First-principles data

With r2SCAN+rVV10, we obtain for Th2SbTe (Fm-3m) a volume of 28 Å³/atom.

With r²SCAN, we obtain for Gd2ZrO5 (Cmcm) a volume of 16 Å³/atom.